Calculated properties

Compound & Case & Functional & Remark & ¹³⁹La isotropic hyperfine coupling constant [MHz] & ¹³⁹La dipolar hyperfine term A$_{dip}$ (A∥ = A$_{iso}$ + 2A_dip) [MHz] \\
\hline
hexagonal La$_2$O$_3$ & Ge dopant on a La site (Ge$_\text{La}$), charge -2, spin 1/2, about C1 symmetry, nucleus: La with 7 O at 2.34 to 2.88 Å and 1 Ge at 3.25 Å, 3.25 Å from the atom with the most spin & DFT-HSE06 & this charge is never the stable one; the isotropic part lacks core polarization & -9.04 & 0.81 \\